{"formula": "Pd₅Ti₃", "sg": "P4/mmm", "case": "vanadium on the palladium site (next to 5 Pd and 5 Ti), on 1 of 20 sublattice sites", "xc": "r2SCAN", "a-axis lattice constant [Å]": 3.267, "cell length c [Å]": 11.54, "mean distance between the dopant and its 10 nearest neighbours [Å]": 2.759, "change in average atomic volume [%]": 0.293}
{"formula": "Ag₃AlAu₄", "sg": "P4/mmm", "case": "neutral aluminum monovacancy, 32 atoms/cell", "xc": "r2SCAN", "average outward displacement of the defect's nearest neighbors [Å]": -0.050, "maximum displacement of a host atom from its unrelaxed position [Å]": 0.079}
{"formula": "Cd₅SSe₃Te₂Zn", "sg": "Pm", "xc": "M06-SX", "remark": "doubtful: it includes the strain energy of another functional's geometry", "mixing energy relative to ZnCd₅Se₃Te₃ and ZnCd₅Se₃S₃ in the Pm structure [meV/atom]": 4.591}
{"formula": "Mg4Zn4S5Se3", "sg": "P3m1", "case": "Cu substituting for Zn (site 4 of 4), 1 in 12", "xc": "r²SCAN+rVV10", "remark": "doubtful: the moment doesn't fit the electron count, so bands are partly filled on this k-mesh", "total spin magnetic moment of the cell [μB]": 0.555, "maximum spin magnetic moment on a single atom [μB]": 0.207}